First-principles data

According to r2SCAN+SOC, Cd2SnBr6 in C2/m has a r2SCAN gap with SOC of 2.53 eV.